Simulation summary

Calculations on a nearest-neighbor W_Hf–Al_Hf pair in monoclinic HfO2 (charge -2, spin 3/2, about C1 symmetry, nucleus: O with 3 Hf at 2.07 to 2.12 Å, 2.8 Å from the atom with the most spin) with PBEsol on HSE06 geometries yield a ¹⁷O isotropic hyperfine coupling constant of -11.3 MHz, an A_dip(¹⁷O) (A∥ = A_iso + 2A_dip) of -1.57 MHz, an e²qQ/h for ¹⁷O of 1.56 MHz and a spin-up minus spin-down electron count in the atom's Voronoi cell of 0.054 electrons. With DD-PBE0 on HSE06 geometries, we obtain for a nearest-neighbor Hf_Al–F_O pair in corundum (Al2O3) (charge -1, spin 1/2, about C1 symmetry, nucleus: O with 4 Al at 1.86 to 1.98 Å, 3.28 Å from the atom with the most spin) a ¹⁷O isotropic hyperfine coupling constant of -9.66 MHz, an A_dip(¹⁷O) (A∥ = A_iso + 2A_dip) of -1.54 MHz, an e²qQ/h for ¹⁷O of 2.46 MHz and a spin-up minus spin-down electron count in the atom's Voronoi cell of 0.015 electrons. With HSE, we obtain for Al on Hf's site next to Y on Hf's site in HfZrO4 (space group Pc) (polar orthorhombic phase, Hf and Zr in alternate (001) planes, charge -1, spin 1/2, about C1 symmetry, nucleus: O with 1 Al at 1.90 Å, 1 Zr at 2.33 Å and 1 Y at 2.56 Å, with the most spin) (remark: this charge is never the stable one) a ¹⁷O isotropic hyperfine coupling constant of -50.7 MHz, an A_dip(¹⁷O) (A∥ = A_iso + 2A_dip) of -110 MHz, an e²qQ/h for ¹⁷O of -11.8 MHz, a nuclear quadrupole coupling asymmetry η of 0.45, a spin-up minus spin-down electron count in the atom's Voronoi cell of 0.721 electrons and a s contribution to the site's PAW-sphere spin magnetisation of 0.012 electrons. With PBEsol on HSE06 geometries, we obtain for a nearest-neighbor F_i–Cl_O pair in monoclinic ZrO2 (space group P2_1/c) (charge +1, spin 1/2, on the O site with 3 Zr at a mean 2.09 Å, about C1 symmetry, nucleus: O with 3 Zr at 2.18 to 2.37 Å and 1 Cl at 2.21 Å, with the most spin) (remark: this charge is never the stable one) a ¹⁷O isotropic hyperfine coupling constant of -33.2 MHz, an A_dip(¹⁷O) (A∥ = A_iso + 2A_dip) of -84.2 MHz, an e²qQ/h for ¹⁷O of -7.48 MHz and a spin-up minus spin-down electron count in the atom's Voronoi cell of 0.535 electrons. With r²SCAN on HSE06 geometries, we obtain for a nearest-neighbor Zn_Ga–Fe_Ga pair in beta-Ga2O3 (charge 0, spin 2, on the Ga site with 4 O at a mean 1.84 Å and the Ga site with 6 O at a mean 2.00 Å, about C1 symmetry, nucleus: O with 2 Ga at 1.85 to 1.94 Å and 1 Fe at 1.96 Å, 1.96 Å from the atom with the most spin) (remark: in a test radical the isotropic part was over 25% off the all-electron value) a ¹⁷O isotropic hyperfine coupling constant of -20.8 MHz and an A_dip(¹⁷O) (A∥ = A_iso + 2A_dip) of -3.02 MHz. Calculations on a Tc_Si center in α-quartz SiO2 (charge 0, spin 1/2, about C2 symmetry, nucleus: O with 1 Si at 1.62 Å and 1 Tc at 1.86 Å, 1.86 Å from the atom with the most spin, mean of 2 alike) with DD-PBE0 on HSE06 geometries (remark: the ground state is unsure) yield a ¹⁷O isotropic hyperfine coupling constant of -5.35 MHz, an A_dip(¹⁷O) (A∥ = A_iso + 2A_dip) of -10.4 MHz, an e²qQ/h for ¹⁷O of -5.15 MHz and a spin-up minus spin-down electron count in the atom's Voronoi cell of 0.049 electrons. Calculations on a nearest-neighbor V_Mg–Sc_Mg pair in B1 MgO (charge 0, spin 1/2, about Cs symmetry, nucleus: O with 5 Mg at 2.00 to 2.06 Å, 3.06 Å from the atom with the most spin) with PBEsol on HSE06 geometries (remark: HSE06, which gave the structure, may spread the hole too far) yield a ¹⁷O isotropic hyperfine coupling constant of -2.22 MHz, an A_dip(¹⁷O) (A∥ = A_iso + 2A_dip) of -9.70 MHz, an e²qQ/h for ¹⁷O of 1.04 MHz and a spin-up minus spin-down electron count in the atom's Voronoi cell of 0.064 electrons. Calculations on a nearest-neighbor Ti_Hf–La_Hf pair in hafnon (HfSiO4) (charge +1, spin 1, about C1 symmetry, nucleus: O with 1 Si at 1.65 Å and 2 Hf at 2.15 to 2.30 Å, 2.23 Å from the atom with the most spin) with HSE yield a ¹⁷O isotropic hyperfine coupling constant of -26.2 MHz, an A_dip(¹⁷O) (A∥ = A_iso + 2A_dip) of -25.3 MHz, an e²qQ/h for ¹⁷O of 3.64 MHz, a nuclear quadrupole coupling asymmetry η of 0.64, a spin-up minus spin-down electron count in the atom's Voronoi cell of 0.299 electrons and a s contribution to the site's PAW-sphere spin magnetisation of 0.008 electrons. With PBEsol on HSE06 geometries, we obtain for a nearest-neighbor F_O–F_O pair in rutile TiO2 (charge +1, spin 1/2, about C1 symmetry, nucleus: O with 3 Ti at 1.90 to 2.03 Å, 2.03 Å from the atom with the most spin) (remark: this charge is never the stable one) a ¹⁷O isotropic hyperfine coupling constant of 3.70 MHz, an A_dip(¹⁷O) (A∥ = A_iso + 2A_dip) of -1.37 MHz, an e²qQ/h for ¹⁷O of 0.99 MHz and a spin-up minus spin-down electron count in the atom's Voronoi cell of 0.008 electrons.